{"formula": "a shorted capacitor of wurtzite AlN (0001) between Ti-ended TiN(111) electrodes", "case": "8 cation planes thick, rock-salt TiN strained to fit the film, abrupt single-domain model, with 1 N added for each outermost cation at its top interface, polarized away from the top interface", "xc": "HSE06 band edges on the r2SCAN+rVV10 line-up", "remark": "this method missed its lab check; an electrode reconstructed", "electron barrier (interface that the polarization points away from) [eV]": 3.94, "electron barrier (interface that the polarization points toward) [eV]": 2.73, "hole barrier (interface that the polarization points away from) [eV]": 1.70, "hole barrier (interface that the polarization points toward) [eV]": 2.90}
{"formula": "tetragonal P4mm BaTiO3(001) ferroelectric capacitor with Pt(001) electrodes under short-circuit boundary conditions", "case": "17 cation planes thick, ending in BaO, fcc Pt strained to fit the film, abrupt single-domain model, with La in place of all the outermost cations at its top interface, polarized away from the top interface", "xc": "r2SCAN+rVV10", "remark": "the same calculation in HSE06 missed its lab check", "electron barrier (interface that the polarization points away from) [eV]": 1.02, "electron barrier (interface that the polarization points toward) [eV]": 1.23, "hole barrier (interface that the polarization points away from) [eV]": 1.22, "hole barrier (interface that the polarization points toward) [eV]": 1.00}